Computed values

GGA-PBE run on orthorhombic Ir₃VO₈ in Cmmm, No. 65 finished: net moment = 0.05 μB per atom